DFT results

Compound; Space group; Case; Method; Remark; Distance between the Sb-Te neighbours that the load stretches most (at 20% tensile strain) [Å]; Distance between the Sb-Te neighbours that the load stretches most (at 22.5% tensile strain) [Å]; Distance between the Sb-Te neighbours that the load stretches most (at 23.5% tensile strain) [Å]; Distance between the Sb-Te neighbours that the load stretches most (at 25% tensile strain) [Å]; Distance between the Sb-Te neighbours that the load stretches most (at 27.5% tensile strain) [Å]
diantimony tritelluride; R-3m; tetradymite structure, tensile strain along [10-10], remaining stress components zero; r2SCAN+rVV10; past the first instability in r2SCAN+rVV10; 3.365; 3.433; 3.485; 3.557; 3.700